A freestanding 0.65 nm thick membrane with (0001) surface orientation, made of Os in P63/mmc (3 atomic layers, with 7.7 Cl atoms/nm² adsorbed in an ordered layer on the top face) was studied in RPBE on rescaled r2SCAN geometries (remark: not checked against measurements; the adsorbed atoms are so close that they probably repel and overlap), where its chlorine adsorption energy ΔE_ads per adatom (referenced to ½ Cl2, negative if favorable, without zero-point correction) equals -1.11 eV.